At the ωB97X-D3(BJ) level, gaseous PCl2(NCO) (name: dichloro(isocyanato)phosphine) shows a zero-point energy correction of 0.480 eV, a lowest harmonic wavenumber ν̃_min of 11 1/cm and a highest harmonic vibrational frequency of 2369 1/cm.